r2SCAN predicts that TiZrPb₂O₆ in No. 123 has an elastic constant C44 of 83.56 GPa, a Poisson's ratio (Hill average) of 0.280, a longitudinal speed of sound in a polycrystal of 6.152 km/s, a transverse speed of sound in a polycrystal of 3.404 km/s and an elastic Debye temperature of 477.7 K.
SevenNet-l3i5 (machine-learned potential) predicts that Pb₄SSeTe₂ in No. 160 has an elastic constant C44 of 32.80 GPa and a Poisson's ratio (Hill average) of 0.287.
r2SCAN predicts that Ga₂ScInO₆ in No. 146 has an elastic constant C44 of 81.53 GPa, a highest zone-centre vibration of the computed cell of 671.9 cm⁻¹, an energy of mixing from InGa3O6 and InSc3O6 in the R3 structure of 9.076 meV/atom, a Poisson's ratio (Hill average) of 0.319, a longitudinal speed of sound in a polycrystal of 7.271 km/s and a transverse speed of sound in a polycrystal of 3.752 km/s.
PET-OMat-S+D3(BJ) (machine-learned potential) predicts that Zr₃HfSe₈ in No. 164 has an elastic constant C44 of 18.85 GPa, an energy of mixing from HfSe2 and ZrSe2 in the P-3m1 structure of 0.433 meV/atom and a Poisson's ratio (Hill average) of 0.214.
MACE-MPA-0 (machine-learned potential) predicts that InBP₂ in No. 160 has an elastic constant C44 of 23.90 GPa, a Poisson's ratio (Hill average) of 0.358, a Vickers hardness (empirical estimate) of 3.392 GPa, a longitudinal speed of sound in a polycrystal of 4.883 km/s, a transverse speed of sound in a polycrystal of 2.296 km/s and an elastic Debye temperature of 292.1 K.
SevenNet-0 (machine-learned potential) predicts that MnNb₂ in No. 164 has an elastic constant C44 of 31.53 GPa, a Poisson's ratio (Hill average) of 0.414, a longitudinal speed of sound in a polycrystal of 4.775 km/s, a transverse speed of sound in a polycrystal of 1.825 km/s and an elastic Debye temperature of 243.6 K.
PET-OMat-S (machine-learned potential) predicts that PdWGe in No. 189 has an elastic constant C44 of 93.16 GPa.
GFN1-xTB (tight binding) gives Sn3Si4Ge7 in R3m an elastic constant C44 of 24.58 GPa, a Poisson's ratio (Hill average) of 0.314 and a Vickers hardness (empirical estimate) of 4.310 GPa.